Computed values

crystal; space group; case; method; remark; result
bixbyite In2O3; Ia-3, No. 206; Ni_In (site 1 of 2), on 1 of 16 sublattice sites; HSE06; -; "computed E_gap (HOMO-LUMO) 1.142 eV; total magnetic moment per cell 1 μ_B; max. atomic spin moment ms 1.134 μ_B"
monoclinic InAl3P4; Cm, No. 8; (010) surface plane, slab thickness = 5.9 Å; HISS; doubtful: it includes the strain energy of another functional's geometry; surface formation energy 0.95 J/m²
trigonal CdTiTeO6; P312, No. 149; v_O⁰, 27-atom simulation cell; r2SCAN; -; "mean outward displacement of first-shell atoms from the defect site 0.071 angstrom; maximum host-atom displacement 0.409 angstrom"
CrFe2GaC; P4/mmm; neutral Fe-on-Cr antisite, 30-atom cell, from the pure elements; PET-OMat-S (machine-learned potential); -; formation enthalpy 0.00 eV
hexagonal Ba2Zn2SiSn; P-6m2, No. 187; -; PET-OMAD-S (machine-learned potential); -; "stiffness matrix element C44 27.02 GPa; ν (Hill average) 0.227; isotropic aggregate VP 3.772 km s⁻¹; speed of sound (shear waves, polycrystal) 2.242 km s⁻¹; θD from the mean sound velocity 242.6 K"
triclinic Ti6Cr2C3N5; P1, No. 1; v_Ti⁰ (site 1 of 6), 32-atom simulation cell; HSE06; -; "near-Fermi-level density of states (DOS, window half-width ≈ 0.4 eV) 0.091 states/eV per atom; degree of spin polarisation around EF -37.72 %; total magnetic moment per cell 10.85 μ_B; max. atomic spin moment ms 2.502 μ_B"
LiNbO3-type ZnSnO3; R3c, No. 161; Ru_Zn, on 1 of 8 sublattice sites; r2SCAN; -; "total magnetic moment per cell 0.074 μ_B; max. atomic spin moment ms 0.057 μ_B"
Ti2ZnAl3; P63/mmc; -; BEEF-vdW; -; near-Fermi-level density of states (DOS, window half-width ≈ 0.4 eV) 0.677 states/eV per atom